Calculated properties

| Crystal | Functional | Remark | Result |
|---|---|---|---|
| a-Mo14N10Ni76 | r²SCAN | a learned potential made the glass; some cells are partly ordered | harmonic heat capacity (100 K) 0.222 J/(g K); harmonic heat capacity (150 K) 0.297 J/(g K); harmonic heat capacity (200 K) 0.337 J/(g K); harmonic heat capacity (250 K) 0.361 J/(g K); harmonic heat capacity (300 K) 0.376 J/(g K); harmonic heat capacity (400 K) 0.394 J/(g K) |
| amorphous B19Fe72Ta9 alloy | r²SCAN | a learned potential made the glass | harmonic heat capacity (500 K) 0.403 J/(g K); harmonic heat capacity (600 K) 0.409 J/(g K) |
| amorphous Ge16Se75S9 | r²SCAN+rVV10 | a learned potential made the glass | harmonic heat capacity (100 K) 0.227 J/(g K); harmonic heat capacity (150 K) 0.273 J/(g K); harmonic heat capacity (200 K) 0.297 J/(g K); harmonic heat capacity (250 K) 0.310 J/(g K); harmonic heat capacity (300 K) 0.318 J/(g K); harmonic heat capacity (400 K) 0.326 J/(g K) |
| a-Ge7Se55Te38 | r²SCAN+rVV10 | a learned potential made the glass | harmonic heat capacity (100 K) 0.198 J/(g K); harmonic heat capacity (150 K) 0.225 J/(g K); harmonic heat capacity (200 K) 0.238 J/(g K); harmonic heat capacity (250 K) 0.244 J/(g K); harmonic heat capacity (300 K) 0.248 J/(g K); harmonic heat capacity (400 K) 0.252 J/(g K) |
| a-Ge13Sb32Te55 | r²SCAN+rVV10 | a learned potential made the glass | harmonic heat capacity (500 K) 0.209 J/(g K); harmonic heat capacity (600 K) 0.209 J/(g K) |
| amorphous Fe73Hf15Si12 alloy | r²SCAN | a learned potential made the glass; some cells are partly ordered | harmonic heat capacity (500 K) 0.341 J/(g K); harmonic heat capacity (600 K) 0.344 J/(g K) |
| a-Ti0.45Ta0.38Ba0.17O2.02 | r²SCAN+rVV10 | a learned potential made the glass | harmonic heat capacity (100 K) 0.165 J/(g K); harmonic heat capacity (150 K) 0.243 J/(g K); harmonic heat capacity (200 K) 0.304 J/(g K); harmonic heat capacity (250 K) 0.350 J/(g K); harmonic heat capacity (300 K) 0.385 J/(g K); harmonic heat capacity (400 K) 0.430 J/(g K) |
| amorphous Al23Cu24Ni41P12 alloy | r²SCAN | a learned potential made the glass | harmonic heat capacity (100 K) 0.261 J/(g K); harmonic heat capacity (150 K) 0.355 J/(g K); harmonic heat capacity (200 K) 0.408 J/(g K); harmonic heat capacity (250 K) 0.439 J/(g K); harmonic heat capacity (300 K) 0.457 J/(g K); harmonic heat capacity (400 K) 0.477 J/(g K) |